{"formula": "NiPd3", "sg": "#221", "xc": "EAM (force field)", "K_0 [GPa]": 183}